Relaxed structures from a DFT study of an O vacancy near the interface of SiO2 on relaxed Si0.25Ge0.75(001)

They can include metastable forms and reference structures, such as a clean host or a free molecule. Learned potentials proposed many of the starting structures, and made any amorphous part.

A periodic cell (Ge70H4O71Si66, charge +2), relaxed in r2SCAN:
211
Lattice="11.2212 0 0 0 11.2212 0 0.0683 0.5976 30.4881" pbc="T T T"
O 10.719 5.504 0.166
O 11.199 0.35 0.323
O 5.418 9.276 0.435
O 3.616 11.111 0.412
Ge 6.711 1.159 0.485
Ge 1.756 7.422 0.496
Si 1.016 1.526 0.806
Si 4.846 4.784 0.797
Si 6.726 6.353 0.755
Si 10.142 10.395 0.763
Si 9.735 4.472 0.943
Si 5.92 8.365 1.71
Si 2.81 0.382 1.786
Ge 2.949 5.805 1.902
Ge 0.144 8.654 1.928
Ge 8.393 0.176 2.005
Ge 5.736 2.905 1.974
Ge 11.105 3.013 2.179
Ge 8.376 5.743 2.335
Ge 4.209 1.586 3.329
Ge 4.336 7.268 3.287
Ge 7.094 9.817 3.302
Ge 1.614 10.037 3.286
Ge 1.503 4.406 3.357
Ge 9.911 7.285 3.404
Ge 9.732 1.571 3.527
Ge 7.074 4.188 3.599
Si 2.941 8.627 4.737
Ge 5.626 11.293 4.688
Ge 0.073 0.122 4.752
Si 2.873 2.995 4.768
Ge 5.609 5.749 4.793
Ge 0.065 5.792 4.785
Si 8.511 8.609 4.82
Si 8.473 2.926 5.012
Ge 1.466 1.59 6.127
Ge 1.504 7.23 6.115
Ge 7.097 7.166 6.136
Si 4.259 9.968 6.145
Ge 7.018 1.48 6.189
Si 4.215 4.36 6.165
Si 9.894 4.38 6.197
Si 9.886 9.973 6.163
Ge 2.872 0.149 7.548
Ge 5.657 8.585 7.542
Ge 0.059 2.978 7.574
Ge 5.612 2.956 7.565
Ge 2.851 5.77 7.561
Ge 8.483 5.759 7.583
Ge 0.052 8.589 7.568
Ge 8.489 11.335 7.585
Ge 4.219 1.575 9.005
Ge 9.857 1.576 8.982
Ge 7.068 4.333 8.98
Ge 1.462 4.362 8.992
Ge 4.241 7.193 8.967
Ge 9.849 7.195 8.998
Ge 1.472 9.973 8.993
Ge 7.068 9.951 8.989
Si 2.854 2.992 10.4
Si 8.482 2.963 10.386
Ge 11.232 5.736 10.401
Ge 5.625 5.752 10.384
Si 2.866 8.576 10.393
Si 8.445 8.585 10.394
Ge 0.036 11.374 10.416
Ge 5.651 11.373 10.405
Si 4.245 9.955 11.741
Si 9.811 9.962 11.731
Ge 1.464 1.613 11.789
Ge 7.089 1.596 11.783
Si 9.829 4.331 11.765
Si 4.218 4.366 11.757
Ge 1.453 7.155 11.753
Ge 7.035 7.191 11.763
Ge 8.431 5.731 13.132
Ge 11.174 8.54 13.091
Ge 2.905 11.375 13.133
Ge 11.236 3.008 13.216
Ge 5.658 3.052 13.155
Ge 2.824 5.709 13.198
Ge 5.589 8.578 13.193
Ge 8.484 11.358 13.187
Ge 1.385 9.96 14.402
Ge 4.335 1.588 14.546
Ge 9.831 1.602 14.627
Ge 9.819 7.094 14.557
Ge 4.129 7.189 14.615
Ge 7.082 9.924 14.59
Ge 1.44 4.341 14.717
Ge 7 4.476 14.654
Si 2.657 8.597 15.899
Ge 0.07 11.342 15.938
Si 2.874 2.836 15.999
Si 8.411 3.035 15.962
Si 8.486 8.522 15.956
Ge 5.747 11.381 15.998
Ge 11.237 5.824 16.128
Ge 5.565 5.927 16.108
Ge 3.766 10.363 17.016
Si 2.03 0.837 17.111
Si 10.289 9.523 17.11
Si 0.825 7.856 17.238
Si 7.186 1.598 17.334
Si 4.239 4.297 17.288
Ge 9.89 4.206 17.46
Si 7.018 7.391 17.458
H 10.895 3.155 17.951
O 8.414 0.954 18.25
O 3.184 5.149 18.268
O 7.657 6.227 18.393
Si 5.5 2.705 18.548
O 6.466 8.53 18.526
H 3.961 9.999 18.482
O 9.864 9.975 18.643
O 1.855 0.772 18.774
O 1.017 7.74 18.89
O 4.357 1.609 19.001
Si 8.859 5.499 19.19
Si 8.982 11.133 19.348
O 0.823 5.237 19.535
O 2.232 3.09 19.641
Si 2.324 4.67 19.553
Si 2.886 1.631 19.68
O 9.894 6.655 19.682
Si 0.275 6.718 19.903
O 6.12 3.262 19.951
Si 6.6 9.243 19.977
O 7.658 10.459 20.007
O 9.933 0.676 20.439
O 8.165 4.824 20.515
O 5.143 9.795 20.479
Si 6.662 4.401 20.929
O 3.039 5.16 20.899
O 5.646 5.662 20.905
O 7.077 8.189 21.137
O 3.06 1.17 21.207
O 3.855 7.617 21.184
O 0.604 7.071 21.438
Si 4.194 6.078 21.476
Si 4.265 9.105 21.666
Si 10.461 11.55 21.937
O 2.943 9.935 22.059
O 10.052 10.002 22.137
O 0.833 11.648 22.288
O 6.656 3.747 22.421
Si 2.449 11.457 22.361
Si 6.791 8.331 22.725
O 5.292 8.922 22.937
O 9.616 1.267 22.965
Si 0.142 6.914 22.989
O 4.163 5.768 23.059
O 9.874 7.616 23.161
O 10.978 5.349 23.355
O 6.931 6.851 23.392
Si 9.476 9.158 23.37
O 7.862 9.291 23.448
O 3.128 0.645 23.787
Si 6.424 3.242 23.907
O 5.161 2.298 24.173
Si 9.253 1.94 24.386
O 7.729 2.528 24.469
O 10.222 3.197 24.622
Si 4.404 5.573 24.59
O 6.041 4.814 24.71
Si 10.211 4.801 24.661
O 10.097 9.67 24.745
O 8.647 5.314 24.751
Si 7.276 6.098 24.759
Si 4.133 1.238 24.902
O 3.339 4.594 25.243
O 4.516 6.969 25.358
O 9.42 0.863 25.57
O 4.906 11.363 25.833
Si 10.225 10.728 25.93
O 3.278 2.109 25.958
O 10.958 5.287 25.995
O 6.952 7.032 26.041
O 0.589 11.011 26.117
Si 3.393 3.601 26.53
Si 5.452 7.471 26.602
O 5.187 9.015 26.952
Si 4.538 10.505 27.189
O 4.795 3.907 27.267
O 9.622 10.067 27.277
O 2.92 10.477 27.273
Si 1.442 11.084 27.493
O 2.222 3.853 27.572
Si 10.769 5.13 27.587
O 5.123 6.52 27.856
O 1.393 1.392 27.975
O 9.267 5.612 27.968
O 10.979 3.586 28.081
Si 5.342 4.981 28.345
O 0.64 6.105 28.286
Si 1.204 2.919 28.415
O 6.91 4.626 28.435
O 0.681 10.17 28.593
O 5.062 11.118 28.613
Si 10.346 9.688 28.671
O 10.376 8.116 28.997
Si 8.153 5.396 29.115
Si 0.265 7.056 29.552
H 7.464 2.333 29.741
O 4.576 4.851 29.75
O 7.563 6.785 29.754
O 9.555 10.447 29.855
O 1.552 2.991 29.985
O 8.791 4.455 30.283
Si 5.138 11.315 30.255
H 2.834 9.034 30.452

A periodic cell (Ge70H4O71Si66, charge +2), relaxed in r2SCAN:
211
Lattice="11.2212 0 0 0 11.2212 0 0.0683 0.5976 30.4881" pbc="T T T"
O 10.525 5.573 0.093
O 11.105 0.319 0.365
Ge 1.627 7.429 0.436
O 3.541 11.131 0.421
Ge 6.64 1.162 0.459
O 5.329 9.302 0.48
Si 4.751 4.843 0.67
Si 6.648 6.399 0.718
Si 0.945 1.491 0.783
Si 9.569 4.498 0.837
Si 10.04 10.377 0.799
Si 5.85 8.383 1.727
Si 2.742 0.375 1.8
Ge 2.864 5.83 1.848
Ge 5.635 2.942 1.882
Ge 0.068 8.642 1.938
Ge 8.303 0.201 2.019
Ge 11.005 3.052 2.071
Ge 8.284 5.755 2.311
Ge 4.156 1.614 3.298
Ge 1.422 4.411 3.293
Ge 4.255 7.268 3.268
Ge 7.034 9.828 3.315
Ge 1.551 10.024 3.282
Ge 9.838 7.271 3.394
Ge 9.682 1.607 3.483
Ge 6.98 4.191 3.548
Ge 0.022 0.145 4.735
Ge 5.571 0.099 4.688
Si 2.808 3.015 4.738
Si 2.888 8.628 4.746
Ge 0.012 5.789 4.773
Ge 5.544 5.763 4.781
Si 8.459 8.614 4.825
Si 8.407 2.95 4.98
Ge 1.431 1.597 6.114
Si 4.168 4.362 6.149
Ge 1.463 7.219 6.11
Ge 7.052 7.165 6.131
Si 4.22 9.975 6.141
Ge 6.989 1.486 6.179
Si 9.846 4.38 6.183
Si 9.852 9.979 6.151
Ge 2.843 0.162 7.555
Ge 0.027 2.984 7.575
Ge 5.58 2.966 7.565
Ge 2.823 5.773 7.574
Ge 8.452 5.768 7.59
Ge 0.025 8.598 7.572
Ge 5.629 8.595 7.552
Ge 8.462 11.341 7.59
Ge 4.21 1.572 9.014
Ge 9.847 1.57 8.988
Ge 7.053 4.329 8.983
Ge 1.447 4.353 9.002
Ge 4.231 7.189 8.975
Ge 9.839 7.192 9.005
Ge 7.059 9.946 9
Ge 1.462 9.969 8.997
Si 2.854 2.991 10.427
Si 8.479 2.966 10.402
Ge 11.232 5.741 10.427
Ge 5.623 5.753 10.408
Si 2.866 8.58 10.412
Si 8.445 8.584 10.421
Ge 0.037 11.375 10.435
Ge 5.652 11.375 10.43
Ge 1.481 1.596 11.815
Ge 7.104 1.593 11.804
Si 9.842 4.319 11.787
Si 4.231 4.359 11.787
Ge 1.479 7.146 11.775
Ge 7.053 7.172 11.789
Si 4.26 9.945 11.765
Si 9.83 9.955 11.756
Ge 11.209 8.536 13.123
Ge 0.044 3.003 13.249
Ge 5.685 3.049 13.195
Ge 2.853 5.712 13.248
Ge 8.455 5.716 13.177
Ge 5.609 8.564 13.223
Ge 2.932 11.368 13.178
Ge 8.514 11.368 13.217
Ge 1.433 9.934 14.452
Ge 4.375 1.58 14.591
Ge 9.88 7.069 14.582
Ge 7.125 9.908 14.594
Ge 9.883 1.592 14.675
Ge 7.042 4.45 14.714
Ge 4.179 7.176 14.678
Ge 1.474 4.332 14.761
Si 8.556 8.521 15.944
Si 8.481 3.029 16.033
Si 2.701 8.579 15.971
Ge 0.131 11.329 15.987
Ge 5.797 11.351 16.022
Si 2.925 2.849 16.051
Ge 0.054 5.806 16.195
Ge 5.623 5.91 16.182
Si 10.362 9.486 17.139
Ge 3.818 10.358 17.069
Si 2.091 0.849 17.159
Si 0.884 7.814 17.339
Si 7.268 1.535 17.352
Si 4.304 4.276 17.379
Si 7.123 7.398 17.46
Ge 9.942 4.214 17.573
H 10.961 3.151 18.01
O 8.483 0.879 18.271
O 3.298 5.062 18.449
O 7.856 6.329 18.425
O 6.533 8.575 18.449
Si 5.6 2.657 18.55
H 4.03 10.006 18.536
O 9.934 9.913 18.665
O 1.914 0.811 18.811
O 4.424 1.599 18.993
O 1.079 7.696 18.983
Si 8.951 5.549 19.324
Si 9.067 11.074 19.388
Si 2.413 4.625 19.741
O 0.913 5.201 19.651
Si 2.992 1.581 19.754
O 2.358 3.044 19.883
O 6.324 3.195 19.886
O 10.025 6.623 19.913
Si 6.716 9.165 19.958
Si 0.415 6.69 20.083
O 7.766 10.383 20.054
O 10.036 0.602 20.459
O 5.289 9.721 20.509
O 8.181 4.875 20.582
Si 6.739 4.267 21.008
O 7.22 7.976 20.956
O 3.005 5.204 21.103
O 5.578 5.386 21.056
O 3.261 0.969 21.204
O 4.099 7.555 21.325
O 0.86 7.089 21.584
Si 4.246 6 21.717
Si 4.566 9.028 21.794
Si 10.62 11.438 21.935
O 10.137 9.915 22.156
O 1.01 11.418 22.154
O 3.258 9.831 22.284
O 6.854 3.463 22.383
Si 2.61 11.324 22.395
Si 7.08 7.927 22.576
O 5.755 8.842 22.922
O 9.952 1.221 23.005
O 6.839 6.421 23.114
Si 0.777 6.874 23.211
O 4.072 5.849 23.317
O 8.445 8.349 23.288
O 11.033 5.586 23.472
Si 9.863 9.062 23.492
O 3.058 0.655 23.841
O 11.147 8.131 23.809
Si 6.559 3.016 23.9
O 5.171 2.216 24.039
O 7.714 1.969 24.318
Si 9.328 1.957 24.3
O 9.807 3.482 24.27
Si 2.931 6.359 24.376
Si 10.075 5.013 24.641
Si 7.091 5.899 24.635
O 9.635 10.024 24.746
O 6.531 4.383 24.789
Si 4.036 1.43 24.869
O 8.698 5.844 24.857
O 2.61 5.088 25.331
O 3.693 7.472 25.315
O 3.113 2.513 25.622
O 6.335 6.967 25.613
O 9.806 1.217 25.664
O 10.892 5.083 26.027
Si 10.182 10.896 25.954
O 4.699 11.666 25.985
O 0.573 10.75 26.097
Si 3.099 3.941 26.349
Si 4.991 7.616 26.298
O 5.101 9.178 26.744
O 4.543 4.245 27.014
Si 4.444 10.599 27.182
O 9.521 10.312 27.322
O 2.845 10.468 27.395
Si 1.356 11.039 27.486
O 2.09 3.865 27.59
Si 10.659 5.079 27.606
O 4.809 6.769 27.678
O 1.225 1.394 27.785
O 9.164 5.622 27.943
Si 5.118 5.245 28.134
O 10.866 3.582 28.233
O 6.693 4.872 28.273
O 0.515 6.118 28.252
Si 1.11 2.879 28.375
O 5.016 11.116 28.638
Si 10.23 9.775 28.665
O 0.57 10.244 28.668
O 10.264 8.178 28.878
Si 7.977 5.489 29.018
Si 0.11 7.099 29.471
O 4.446 5.049 29.604
H 7.416 2.326 29.723
O 7.475 6.892 29.721
O 1.553 2.828 29.931
O 9.43 10.417 29.917
O 8.557 4.524 30.219
Si 5.059 11.323 30.255
H 2.706 9.054 30.42

A periodic cell (Ge70H4O71Si66), relaxed in r2SCAN:
211
Lattice="11.2212 0 0 0 11.2212 0 0.0683 0.5976 30.4881" pbc="T T T"
O 10.524 5.575 0.094
O 11.122 0.323 0.349
O 3.555 11.14 0.425
Ge 6.658 1.179 0.486
Ge 1.645 7.432 0.481
O 5.344 9.312 0.488
Si 4.77 4.855 0.694
Si 6.655 6.414 0.739
Si 0.96 1.492 0.797
Si 10.06 10.385 0.818
Si 9.578 4.507 0.873
Si 5.863 8.389 1.742
Si 2.751 0.385 1.812
Ge 5.65 2.954 1.897
Ge 2.89 5.834 1.874
Ge 8.327 0.201 2.028
Ge 0.081 8.658 1.955
Ge 11.026 3.052 2.074
Ge 8.29 5.768 2.327
Ge 4.17 1.615 3.316
Ge 1.439 4.413 3.317
Ge 4.285 7.274 3.297
Ge 7.043 9.835 3.332
Ge 1.574 10.033 3.309
Ge 9.855 7.28 3.42
Ge 9.708 1.609 3.506
Ge 6.994 4.197 3.578
Ge 0.037 0.15 4.741
Ge 5.585 0.103 4.69
Si 2.824 3.016 4.744
Ge 0.029 5.794 4.775
Ge 5.565 5.753 4.794
Si 2.908 8.636 4.751
Si 8.479 8.623 4.827
Si 8.434 2.953 4.978
Ge 1.444 1.603 6.131
Ge 1.476 7.227 6.127
Ge 7.068 7.174 6.144
Ge 7.005 1.497 6.19
Si 4.175 4.367 6.172
Si 9.863 4.388 6.201
Si 4.235 9.984 6.159
Si 9.864 9.989 6.171
Ge 2.857 0.169 7.549
Ge 5.645 8.603 7.541
Ge 0.04 2.993 7.569
Ge 5.599 2.969 7.553
Ge 2.831 5.778 7.567
Ge 8.471 5.775 7.582
Ge 0.04 8.604 7.563
Ge 8.476 11.354 7.582
Ge 4.224 1.583 9.018
Ge 9.862 1.579 8.996
Ge 7.067 4.338 8.986
Ge 1.456 4.362 9.011
Ge 4.244 7.198 8.978
Ge 9.852 7.202 9.012
Ge 1.473 9.977 9.004
Ge 7.074 9.955 9.004
Si 2.87 3.001 10.409
Si 8.495 2.977 10.384
Ge 11.242 5.746 10.412
Ge 5.636 5.758 10.383
Si 2.883 8.589 10.393
Si 8.46 8.595 10.404
Ge 0.049 11.381 10.42
Ge 5.664 11.382 10.41
Ge 1.495 1.609 11.808
Ge 7.117 1.604 11.793
Si 9.851 4.329 11.784
Si 4.244 4.372 11.779
Ge 1.487 7.159 11.767
Ge 7.063 7.181 11.778
Si 4.271 9.959 11.761
Si 9.84 9.966 11.753
Ge 11.222 8.547 13.1
Ge 0.058 3.013 13.226
Ge 5.696 3.058 13.168
Ge 2.867 5.725 13.222
Ge 8.465 5.728 13.155
Ge 5.624 8.574 13.198
Ge 2.942 11.378 13.158
Ge 8.524 11.379 13.195
Ge 1.439 9.947 14.44
Ge 4.386 1.596 14.575
Ge 9.888 7.084 14.566
Ge 7.132 9.922 14.581
Ge 9.891 1.606 14.654
Ge 1.488 4.346 14.74
Ge 7.05 4.459 14.693
Ge 4.192 7.188 14.661
Si 8.57 8.538 15.929
Si 2.934 2.865 16.034
Si 8.488 3.035 16.01
Si 2.712 8.589 15.953
Ge 0.139 11.347 15.97
Ge 5.808 11.365 16.004
Ge 0.072 5.822 16.166
Ge 5.637 5.922 16.16
Ge 3.824 10.372 17.049
Si 2.097 0.866 17.14
Si 10.378 9.503 17.122
Si 7.279 1.547 17.339
Si 0.897 7.823 17.321
Si 4.321 4.286 17.36
Si 7.139 7.408 17.44
Ge 9.954 4.229 17.535
H 10.968 3.171 17.999
O 8.487 0.897 18.284
O 7.869 6.352 18.429
O 6.549 8.582 18.448
Si 5.613 2.667 18.529
O 3.326 5.066 18.455
H 4.027 10.023 18.521
O 9.958 9.93 18.659
O 1.923 0.832 18.803
O 4.441 1.604 18.981
O 1.087 7.698 18.976
Si 8.968 5.547 19.296
Si 9.085 11.085 19.379
Si 3.012 1.587 19.738
Si 2.439 4.631 19.739
O 0.936 5.2 19.658
O 2.39 3.052 19.909
O 6.305 3.197 19.894
O 10.039 6.613 19.919
Si 6.739 9.169 19.949
Si 0.429 6.69 20.071
O 7.796 10.381 20.062
O 10.052 0.609 20.463
O 5.317 9.73 20.514
O 8.195 4.868 20.558
Si 6.754 4.271 20.992
O 7.236 7.981 20.956
O 3.026 5.22 21.104
O 5.603 5.402 21.064
O 3.284 0.968 21.19
O 4.121 7.568 21.34
O 0.872 7.09 21.58
Si 4.267 6.009 21.718
Si 4.595 9.042 21.798
Si 10.645 11.451 21.933
O 10.167 9.928 22.165
O 1.036 11.43 22.158
O 3.288 9.844 22.294
O 6.881 3.478 22.378
Si 2.639 11.338 22.391
Si 7.105 7.936 22.573
O 5.784 8.856 22.927
O 9.985 1.236 23.01
O 6.863 6.435 23.12
Si 0.8 6.877 23.205
O 4.094 5.853 23.32
O 8.474 8.354 23.28
O 11.057 5.591 23.483
Si 9.89 9.069 23.494
O 3.088 0.675 23.836
O 11.173 8.136 23.808
Si 6.587 3.03 23.894
O 5.206 2.219 24.036
O 7.746 1.988 24.313
Si 9.36 1.965 24.309
O 9.848 3.488 24.299
Si 2.956 6.367 24.38
Si 7.113 5.911 24.64
Si 10.105 5.025 24.662
O 6.552 4.394 24.786
O 9.654 10.023 24.752
Si 4.067 1.442 24.873
O 8.72 5.849 24.857
O 2.633 5.1 25.339
O 3.72 7.483 25.313
O 3.151 2.535 25.616
O 6.358 6.981 25.614
O 9.821 1.211 25.669
O 10.914 5.117 26.046
Si 10.204 10.891 25.965
O 4.726 11.678 25.989
O 0.595 10.752 26.091
Si 5.013 7.629 26.306
Si 3.127 3.955 26.362
O 5.124 9.193 26.742
O 4.569 4.267 27.021
Si 4.47 10.614 27.198
O 9.549 10.306 27.329
O 2.867 10.48 27.379
Si 1.378 11.05 27.484
O 2.113 3.868 27.593
Si 10.68 5.095 27.631
O 4.831 6.78 27.68
O 1.246 1.408 27.758
O 9.181 5.628 27.956
O 10.887 3.585 28.223
Si 5.145 5.258 28.155
O 6.72 4.89 28.273
O 0.543 6.121 28.276
Si 1.13 2.883 28.383
O 5.032 11.127 28.649
Si 10.26 9.778 28.683
O 0.597 10.259 28.663
O 10.306 8.181 28.875
Si 7.998 5.5 29.046
Si 0.141 7.104 29.505
O 4.468 5.062 29.614
H 7.423 2.318 29.73
O 7.489 6.902 29.732
O 1.574 2.819 29.929
O 9.456 10.422 29.923
O 8.575 4.527 30.233
Si 5.08 11.339 30.281
H 2.713 9.05 30.426

A periodic cell (Ge70H4O71Si66, charge +1, net moment 1 μB), relaxed in r2SCAN:
211
Lattice="11.2212 0 0 0 11.2212 0 0.0683 0.5976 30.4881" pbc="T T T"
O 10.71 5.494 0.157
O 11.198 0.35 0.314
O 5.413 9.28 0.441
O 3.61 11.116 0.413
Ge 6.709 1.168 0.502
Ge 1.754 7.424 0.52
Si 1.013 1.523 0.818
Si 4.844 4.788 0.81
Si 6.716 6.36 0.765
Si 10.14 10.399 0.777
Si 9.728 4.473 0.957
Si 5.916 8.367 1.72
Si 2.805 0.386 1.795
Ge 2.949 5.805 1.916
Ge 0.139 8.661 1.939
Ge 8.393 0.177 2.013
Ge 5.732 2.911 1.986
Ge 11.102 3.011 2.181
Ge 8.368 5.748 2.339
Ge 4.205 1.585 3.34
Ge 4.341 7.268 3.302
Ge 7.087 9.819 3.313
Ge 1.615 10.041 3.301
Ge 1.498 4.405 3.371
Ge 9.908 7.287 3.419
Ge 9.734 1.57 3.542
Ge 7.073 4.192 3.616
Si 2.941 8.63 4.739
Ge 5.622 11.295 4.691
Ge 0.069 0.123 4.757
Si 2.868 2.995 4.771
Ge 5.609 5.743 4.8
Ge 0.061 5.793 4.787
Si 8.51 8.613 4.822
Si 8.476 2.928 5.011
Ge 1.463 1.591 6.138
Ge 1.502 7.232 6.124
Ge 7.096 7.169 6.145
Ge 7.018 1.484 6.196
Si 4.21 4.36 6.177
Si 9.893 4.381 6.209
Si 4.257 9.969 6.156
Si 9.882 9.974 6.176
Ge 2.869 0.151 7.543
Ge 5.655 8.588 7.537
Ge 0.056 2.981 7.571
Ge 5.612 2.956 7.558
Ge 2.845 5.771 7.554
Ge 8.483 5.761 7.578
Ge 0.05 8.591 7.562
Ge 8.485 11.341 7.579
Ge 4.218 1.577 9.007
Ge 9.857 1.576 8.987
Ge 7.068 4.333 8.982
Ge 1.46 4.364 8.997
Ge 4.24 7.193 8.969
Ge 9.848 7.195 9.001
Ge 1.47 9.973 8.996
Ge 7.068 9.952 8.992
Si 2.855 2.994 10.388
Si 8.482 2.966 10.375
Ge 11.228 5.736 10.391
Ge 5.622 5.751 10.369
Si 2.867 8.578 10.381
Si 8.445 8.587 10.382
Ge 0.034 11.373 10.405
Ge 5.649 11.373 10.393
Ge 1.452 7.155 11.747
Si 4.246 9.957 11.738
Si 9.811 9.96 11.729
Ge 1.466 1.613 11.782
Ge 7.09 1.595 11.777
Si 9.829 4.33 11.762
Si 4.219 4.365 11.752
Ge 7.035 7.189 11.756
Ge 5.658 3.051 13.139
Ge 8.431 5.731 13.117
Ge 11.175 8.54 13.077
Ge 2.905 11.376 13.12
Ge 11.238 3.006 13.2
Ge 2.825 5.71 13.182
Ge 5.591 8.577 13.177
Ge 8.483 11.357 13.172
Ge 1.384 9.96 14.394
Ge 4.337 1.589 14.536
Ge 9.819 7.095 14.547
Ge 9.832 1.601 14.614
Ge 7.001 4.474 14.64
Ge 4.132 7.188 14.602
Ge 7.082 9.923 14.581
Ge 1.442 4.339 14.703
Si 8.409 3.03 15.946
Si 8.487 8.522 15.947
Si 2.659 8.595 15.885
Ge 0.069 11.346 15.929
Si 2.872 2.837 15.989
Ge 5.747 11.38 15.987
Ge 11.241 5.825 16.111
Ge 5.567 5.926 16.094
Ge 3.765 10.362 17.005
Si 2.029 0.837 17.101
Si 10.293 9.524 17.098
Si 0.827 7.855 17.223
Si 7.188 1.595 17.323
Si 4.245 4.293 17.274
Ge 9.889 4.206 17.438
Si 7.019 7.388 17.447
H 10.889 3.159 17.95
O 8.41 0.955 18.257
O 3.199 5.142 18.274
O 7.653 6.232 18.401
Si 5.505 2.704 18.534
O 6.467 8.526 18.527
H 3.955 9.999 18.473
O 9.87 9.973 18.64
O 1.858 0.773 18.771
O 1.017 7.735 18.883
O 4.367 1.604 18.998
Si 8.858 5.488 19.174
Si 8.985 11.128 19.34
O 0.832 5.225 19.536
Si 2.335 4.663 19.551
Si 2.897 1.625 19.671
O 2.246 3.085 19.662
O 9.895 6.639 19.688
O 6.109 3.263 19.95
Si 0.276 6.706 19.882
Si 6.606 9.239 19.973
O 7.669 10.45 20.015
O 9.937 0.669 20.44
O 8.168 4.816 20.51
O 5.151 9.795 20.484
Si 6.665 4.396 20.922
O 3.038 5.167 20.903
O 5.652 5.663 20.916
O 7.078 8.186 21.141
O 3.074 1.158 21.2
O 3.858 7.617 21.193
O 0.602 7.058 21.427
Si 4.198 6.076 21.479
Si 4.271 9.106 21.667
Si 10.47 11.553 21.933
O 2.946 9.929 22.068
O 10.066 10.004 22.15
O 0.842 11.65 22.287
O 6.661 3.745 22.419
Si 2.459 11.457 22.358
Si 6.791 8.331 22.726
Si 0.098 6.89 22.95
O 5.294 8.923 22.942
O 9.627 1.272 22.964
O 4.159 5.766 23.064
O 9.868 7.62 23.159
O 10.974 5.344 23.368
O 6.938 6.855 23.399
Si 9.473 9.165 23.376
O 7.861 9.297 23.447
O 3.135 0.647 23.787
Si 6.428 3.24 23.903
O 5.167 2.297 24.173
Si 9.258 1.936 24.387
O 7.735 2.527 24.465
O 10.224 3.195 24.634
Si 4.408 5.573 24.595
O 6.044 4.813 24.71
Si 10.208 4.797 24.68
O 8.647 5.314 24.754
Si 7.274 6.099 24.767
O 10.094 9.653 24.758
Si 4.137 1.239 24.907
O 3.34 4.599 25.25
O 4.522 6.973 25.355
O 9.42 0.852 25.564
O 4.909 11.367 25.839
Si 10.226 10.72 25.939
O 3.28 2.116 25.954
O 10.957 5.296 26.004
O 6.952 7.034 26.046
O 0.59 11.003 26.113
Si 3.395 3.604 26.539
Si 5.45 7.473 26.609
O 5.184 9.018 26.951
Si 4.539 10.511 27.202
O 4.798 3.908 27.27
O 9.622 10.067 27.286
O 2.919 10.484 27.266
Si 1.441 11.087 27.494
O 2.221 3.854 27.574
Si 10.768 5.14 27.603
O 5.113 6.517 27.854
O 1.385 1.399 27.956
O 9.264 5.616 27.972
O 10.979 3.591 28.08
O 0.643 6.114 28.29
Si 1.202 2.921 28.422
O 6.914 4.636 28.425
Si 5.344 4.98 28.356
O 0.681 10.174 28.592
O 5.061 11.122 28.62
Si 10.347 9.689 28.686
O 10.383 8.117 28.996
Si 8.152 5.402 29.126
Si 0.271 7.059 29.569
H 7.453 2.328 29.745
O 4.578 4.849 29.755
O 7.554 6.79 29.755
O 9.554 10.45 29.861
O 1.555 2.983 29.985
O 8.786 4.455 30.286
Si 5.138 11.324 30.273
H 2.824 9.031 30.451
